First-principles data

MoP (molybdenum phosphide) (space group P-6m2, no. 187), substrate-free layer, 1.12 nm thick, parallel to the (10-10) plane, [1-210] transport at 300 K, asymmetrically terminated film of 8 atomic planes, P-terminated top side decorated with ordered F adatoms at an areal density of 9.7 nm⁻² / PBEsol on rescaled r2SCAN geometries (remark: not checked against measurements) / ballistic conductance per unit width at E − EF = -0.2 eV 8.87 G₀/nm / ballistic conductance per unit width at E − EF = -0.1 eV 8.23 G₀/nm / ballistic conductance per unit width at E − EF = +0.1 eV 8.20 G₀/nm / ballistic conductance per unit width at E − EF = +0.2 eV 8.46 G₀/nm
oxidation of the Si–H bond in the SiGe cluster model Si(GeH₃)F₂–H by HO₂⁻ in water, with 3 extra water molecules treated explicitly, 1 mol L⁻¹ etchant, oxidation via a multistep mechanism / r2SCAN-D4/SMD//B3LYP-D4 (remark: this method missed its lab check) / Gibbs free energy of association of the separated reactants into the reactant complex at 25 °C 15.6 kJ/mol / ΔGIM relative to the sum of the isolated reactants (adduct intermediate, T = 25 °C) -52.6 kJ/mol / Gibbs free energy of TS2 (H–O formation, Si–H and O–O cleavage, H transfer) relative to the separated reactants at 25 °C -30.8 kJ/mol / G_rel of the product complex (25 °C, reference: infinitely separated reactants) -494.7 kJ/mol